DFT results

| formula | space group | system | theory | remark | surface energy γ [J m-2] |
|---|---|---|---|---|---|
| CNa4O6Zr | C2, No. 5 | (100) face, d_slab = 4.7 Å | PET-MAD-S 1.6+D3(BJ) (machine-learned potential) | - | 0.77 |
| Ag2Al5 | R-3m, No. 166 | (11-20) face, d_slab = 7.2 Å | DFT-r2SCAN | doubtful: it includes the strain energy of another functional's geometry | 1.01 |
| PtRh | R-3m, No. 166 | (11-20) face, d_slab = 6.8 Å | PET-MAD-S 1.6 (machine-learned potential) | - | 2.33 |
| tetragonal CuZr2 | - | (110) face, d_slab = 9.0 Å | EAM (force field) | - | 1.26 |
| orthorhombic GeNi | Pnma, No. 62 | (010) face, d_slab = 3.5 Å | PET-OMat-S (machine-learned potential) | - | 1.09 |
| GeSeSnTe | R3m, No. 160 | (11-20) face, d_slab = 8.3 Å | DFT-PBEsol | - | 0.32 |
| pyrite-type PdSe2 | - | (001) face, d_slab = 6.3 Å | PET-OMAD-S (machine-learned potential) | - | 0.30 |
| WMoC | P3m1 | (11-20) surface, 4.6 Å film | DFT-PBE | doubtful: it includes the strain energy of another functional's geometry | 3.15 |